Task: estimate the HSE06@PBE result for monoclinic Al₆PAs₃Sb₂ (Cm, no. 8) (under 2 GPa).
Answer: calculated smallest direct gap 1.647 eV

In experiments on GaAs (F-43m), the band gap is 1.4 eV (300 K).
Task: estimate the GW (G₀W₀@PBE) result for zinc-blende gallium arsenide.
Answer: calculated smallest direct gap 1.209 eV

Task: estimate the PBEsol result for a sheet of ordered Bi₂S₁.₅Te₁.₅ (isotropic in-plane strain of +2.4%).
Answer: calculated smallest direct gap 0.664 eV

Task: estimate the SCAN result for orthorhombic TiZr₂HfO₈ (Pmm2, no. 25).
Answer: calculated smallest direct gap 2.689 eV